Formula  Space group  System  Method  Remark  Result
clean Si(100)-p(2×2) surface with asymmetric dimers  -  surface Si atom (bonded to 3 Si, and to O of the adsorbate; 0.3 Å below the adsorbate-free surface's top heavy atom) beside reacted SiMe3(OH) (split into C3H9Si (on Si) and OH (on Si)), adsorbed at a surface density of 0.85 × 10¹⁴ per cm²  PBEsol ΔSCF on r²SCAN+rVV10 geometries  its lab check passed, but had no case like this; other products may be lower  Si 2p3/2 core-electron binding energy (CEBE) from the adsorbate-free substrate's vacuum level on a scale anchored to one measured line 105.02 eV; XPS chemical shift of Si 2p3/2 from the substrate component 0.68 eV
a free-standing (-111) film of 5 cation layers cut from monoclinic (P21/c) ZrO2  -  with 1 × (O added as a peroxide) on each face per 44 Å² cell  r²SCAN+rVV10  not checked against measurements  out-of-plane distance between metal-ion layers 1 and 2, numbered from each free surface and averaged over the two 3.188 Å; out-of-plane distance between metal-ion layers 2 and 3, numbered from each free surface and averaged over the two 3.168 Å
non-crystalline In-Zn oxide of metal composition In:Zn = 1:1  -  In atom (bonded to 6 O at 2.11 to 2.40 Å), defect-free, melt-quenched sample 1  r²SCAN with semicore states  such values missed their lab check, which had only other elements; a learned potential made the glass  QCC C_Q for In-115 197 MHz
cubic AlPd  P2₁3  (001) single crystal, in-plane transport perpendicular to [100], fully diffuse surface scattering (p = 0)  r²SCAN + a Boltzmann size-effect model  not checked against measurements; its bulk resistivity comes from a calculation that missed its lab check; leaves out conduction by topological surface states  resistivity at 295 K for a film thickness of 5 nm 31.3 micro-ohm cm; resistivity at 295 K for a film thickness of 10 nm 23.3 micro-ohm cm; resistivity at 295 K for a film thickness of 20 nm 18.4 micro-ohm cm